First-principles data

r²SCAN predicts that O-site vacancy in amorphous quaternary In–W–Zn–O, In:W:Zn = 3:1:2 (remark: a learned potential made the glass; not checked against measurements; the RPA puts such levels lower in energy; single trapped electrons weren't searched, and may be lower in hybrids; at some sites another trap is over 1 eV lower) has a standard deviation among sites of the +2/0 charge transition level, both charge states confined to one site of 0.32 eV. PBEsol ΔSCF on r²SCAN+rVV10 geometries gives a C atom (bonded to H and 2 O) of intact adsorbed HCOOH on clean Pt(111) surface (0.94 nm⁻² coverage) (remark: not checked against measurements) a work-function-corrected C 1s binding-energy shift (φ of the adsorbate-free surface added) relative to C coordinated by H and 2 O in the free HCOOH molecule of -2.33 eV. DFT-LDA gives La,Ta-codoped polar orthorhombic Hf0.5Zr0.5O2 (Pca2₁) with 6.25% La and 6.25% Ta on the cation sites ((001)-oriented film at -2% epitaxial strain, biaxial, one Hf14Zr14La2Ta2O64 special quasirandom structure, uniform switching in which polar layers become spacers and vice versa) (remark: not checked against measurements) an energy barrier for polarization reversal of 36.5 meV per formula unit, an energy difference between the reversed and initial states at fixed dopant positions of -3.7 meV per formula unit and a spontaneous polarization P_s (half the switched charge along c) of 58.5 μC/cm². HSE06 ΔSCF on r²SCAN+rVV10 geometries gives an O atom (in a molecule with no bond to the surface; bonded to C; accepting 2 H bonds from O) of intact adsorbed benzaldehyde on OH/H-terminated Si(100)-(2×1) (one of each per dimer, all OH on the same side of the dimer row) (0.85 nm⁻² coverage) (remark: its lab check passed, but had no case like this; the surface is metastable, as it has a lower form; at best metastable, as a reacted form is lower; less sure, as electrons probably drifted into a level that the hole pulls down) a binding energy E_b of the oxygen 1s level with respect to the vacuum level of the surface without adsorbates (calibrated to one measured line) of 537.20 eV. r²SCAN+rVV10 gives a parallel bilayer of MgBr2 sliding from AbC AbC to AbC BcA stacking (sites lettered from the bottom, anions in capitals) a fixed lattice constant (a = a_monolayer) of 3.821 Å. HSE06 on r²SCAN geometries predicts that a Zn atom (bonded to 4 O; 3.58 Å from the defect) at interstitial H (charge -1; as a hydroxyl; nearest metals Zn at 2.5 Å, Zn at 2.5 Å, Zn at 2.8 Å, Zn at 2.9 Å and Ga at 3.0 Å) in amorphous gallium-zinc oxide (1:5 Ga:Zn) (remark: such values missed their lab check; a learned potential made the glass; metals trap two of the electrons, and in HSE06 such forms are almost never as stable as charge +1; includes a lasting rearrangement of the glass; the sign means little, as η is near 1) has a ⁶⁷Zn quadrupole coupling constant (C_Q) of -15.0 MHz. r²SCAN gives an O atom (bonded to 2 Ga and 1 Zn; 2.64 Å from the defect) at interstitial H (charge +1; as a hydroxyl; nearest metals Zn at 2.4 Å, Ga at 2.4 Å, Zn at 2.4 Å, Ga at 2.6 Å and Zn at 3.0 Å) in amorphous Ga-Zn oxide (Ga:Zn = 1:1) (remark: such values missed their lab check; a learned potential made the glass) a ¹⁷O QCC (C_Q) of 5.19 MHz and an EFG asymmetry parameter η of 0.19. LAK on r²SCAN geometries predicts that Cd-doped 4H-SiC (P6₃mc, 1.3×10²¹ cm⁻³, 2.78% of C sites substituted) (neutral dopant in a periodic supercell, hexagonal site with 4 Si neighbors, undoped r2SCAN lattice parameters, 3m site symmetry, without SOC) (remark: not checked against measurements; another form is close in energy, and other methods may prefer it) has a calculated Cd p in-gap level position (minority spin, mean) relative to the valence band maximum of 2.16 eV, a calculated bottom of the minority-spin Cd p level in the gap above the valence band edge of 1.70 eV, a calculated top of the minority-spin Cd p level in the gap above the valence band edge of 2.78 eV, an occupation of the in-gap Cd p level in the minority-spin channel of 67 % and a share on Cd of the minority-spin Cd p level in the gap of 29 %. r²SCAN+rVV10 on rev-vdW-DF2 geometries predicts that an ordered monolayer of the aminosilane C22H49NSi (O-H* + R-SiMe2(NMe2) → O-SiMe2R* + HNMe2, R = octadecyl) on hydroxylated rutile SnO2(110), with 4.7 terminal OH and 4.7 bridging OH per nm² (coverage 2.33 molecules nm⁻², 1 per surface cell) (remark: this kind of calculation missed its lab check; sensitive to the slab's thickness; such changes were mostly too negative) has a ΔΦ (vacuum level shift, no band bending) of -0.19 eV. r²SCAN gives diffusion of interstitial nickel in CNb (Fm-3m) a QTAIM (Bader) net atomic charge of Ni at the saddle point of -0.08 e, a local magnetic moment on Ni in the transition state of 0 μB, a transition-state relaxation volume of 16.6 Å³, a nearest nickel-carbon distance at the transition state of 1.82 Å and a nearest nickel-niobium distance at the transition state of 2.13 Å. r²SCAN+rVV10 predicts that the etch step (*Ge)2Ge(OH)2 + H2O(g) → (*Ge)Ge(OH)3 + *GeH (H2O breaking the Ge-Ge back bond; once the site has reacted with 1 H2O) on Ge(100)-(2×1), with one H on each dimer atom (1.28 nm² cell) (remark: its k-points omit Γ, so the gap may be too wide) has a slab valence band maximum (VBM) including surface states, relative to vacuum, before reaction of -4.94 eV and a vacuum-aligned LUMO level of the starting slab of -3.51 eV. HSE predicts that nitrogen vacancy near the interface of silicon (001) with Si2N2O (0.2 Å from interface 1 into the Si, bonded to 3 Si atoms) (remark: one site in one model; this method missed its lab check; includes rebonding) has an optical (vertical) transition level ε_opt(0→-1) above the valence band edge of Si of 1.24 eV, a reorganization energy in the final charge state, q = 0 → -1 of 0.48 eV, an optical (vertical) transition level ε_opt(-1→0) above the valence band edge of Si of 0.28 eV, a reorganization energy in the final charge state, q = -1 → 0 of 0.48 eV and a configuration coordinate displacement ΔQ for the 0/-1 transition of 3.5 amu^½ Å.